Calculated properties

crystal, space group, system, theory, remark, result
Fr2AuCl5 (francium gold chloride), "P4/mmm, tetragonal", -, r2SCAN, doubtful: it relaxed to a cell whose proportions differ from the given one's by over 8%, enthalpy of formation -1.37 eV per atom
SiO2, "Ibam, orthorhombic", -, PET-MAD-S 1.6 (machine-learned potential), -, lowest ω_opt(Γ) (< 0 if imaginary) -51.05 cm⁻¹
Rb2CaThO4 (rubidium calcium thorium oxide), "P2/m, monoclinic", -, optB88-vdW, -, reciprocal of the direction-averaged inverse hole effective mass 1.439 m_e
BiTeF, P63mc, +1% biaxial strain in the (0001) plane, PBE0-1/3+SOC, -, theoretical electronic band gap 2.09 eV
SnPtO4 (tin platinum oxide), "Cmmm, orthorhombic", -, B1WC, doubtful, theoretical minimum vertical band gap 1.139 eV
W2Re2S7Se, "P3m1, trigonal", -, LDA, doubtful: it includes the strain energy of another functional's geometry, enthalpy of formation -0.70 eV per atom
YScIn2N4 (yttrium scandium indium nitride), "C2/m, monoclinic", -, r2SCAN, -, a-axis lattice constant 10.77 Å; b-axis length 3.336 Å; cell length c 5.799 Å; crystal density 6.798 g/cm^3; mean distance to the closest neighbouring atom 2.303 Å; lattice angle β of the conventional cell 100.2 degrees
TiMo2VSi4, Pmm2, -, r2SCAN+D3(BJ)+SOC, doubtful: it includes the strain energy of another functional's geometry, enthalpy of formation -0.34 eV per atom
Fr5CuO2Te, "P4/mmm, tetragonal", -, HSE06, without LO-TO splitting, highest optical phonon frequency at Γ 597 cm⁻¹
Pd-Al compound Pd3Al2, "I4/mmm, tetragonal", -, LAK, -, density of electronic states g(E) within roughly 0.2 eV on either side of the Fermi level 0.300 states/eV per atom
LaY2Rh3C6 (lanthanum yttrium rhodium carbide), "C2, monoclinic", -, HSE06, -, theoretical electronic band gap 0.00 eV
CaZrSiGeO7, "P1, triclinic", -, LDA, doubtful: it includes the strain energy of another functional's geometry, enthalpy of formation -3.08 eV per atom